r²SCAN run on tetragonal HfTiRu2 in P4/mmm finished: atomic volume = 15.7 Å³ per atom
r²SCAN run on orthorhombic MgIrB4 in Pbam finished: atomic volume = 9.5 Å³ per atom